Simulation summary

Compound  Space group  Theory  Remark  m_h* (harmonic average over directions) [m0]
Pb3Si3N8  P-6  vdW-DF2  doubtful: the gap is so narrow that the bands may be inverted  1.597